First-principles data

| Compound | Space group | Case | Theory | Substitution energy [eV] |
|---|---|---|---|---|
| CoGa5Sr | P4/mmm, tetragonal | substitutional Hf on the Sr site (Hf_{Sr}), 1 of 4 replaced | r2SCAN meta-GGA | -1.17 |